Simulation summary

| formula | symmetry | theory | remark | energy of mixing from P and As in the P-3m1 structure [meV/atom] |
|---|---|---|---|---|
| trigonal AsP3 | P-3m1 | r2SCAN | doubtful: it includes the strain energy of another functional's geometry | 17.07 |
| As3P | P-3m1 | r2SCAN | doubtful: it includes the strain energy of another functional's geometry | 21.09 |